Calculated properties

Task: estimate the v2-sregTM result for RhCo2Fe [I-4m2].
Answer: magnetization M 1.72 μB per atom

Q: What does hybrid DFT (HSE06) give for SnFeLaBaO6 [Pc] (on the lattice of SrLaFeSnO6)?
A: The magnetization M is 0.50 μB per atom.

Q: What does MN15-L give for AlFe2Hf [Fm-3m]?
A: The magnetization M is 1.07 μB per atom.

Q: What does DFT (PBEsol) give for In3AuNd [I4mm] (on the lattice of NdCuIn3)?
A: The magnetization M is 0.70 μB per atom.

Task: estimate the hybrid DFT (HSE06) result for GaCoNiRu [F-43m].
Answer: magnetization M 0.74 μB per atom

Q: What does DD-PBE0 give for 2H-cuprous chromite (spins up-down-up-down)?
A: The magnetization M is 0.00 μB per atom.

Q: What does BEEF-vdW give for vanadium dioxide [I4_1/amd]?
A: The magnetization M is 0.33 μB per atom.

Q: What does r2SCAN+D3(BJ) give for W3VS7Te [P3m1]?
A: The magnetization M is 0.08 μB per atom.

Task: estimate the DFT (PBEsol) result for Co3Ir3WTa [Amm2] (at 20 GPa).
Answer: magnetization M 0.00 μB per atom

Task: estimate the HSE12s result for Cu2Fe3Co3 [Cmmm] (remark: doubtful: the cell isn't fully relaxed).
Answer: magnetization M 2.04 μB per atom

Q: What does rMS-RPBEl give for Cd2CoMn [P4/mmm]?
A: The magnetization M is 1.41 μB per atom.

Q: What does DFT (r2SCAN) give for PuGe2 [C2/c] (+2.25% uniaxial strain along [001])?
A: The magnetization M is 0.00 μB per atom.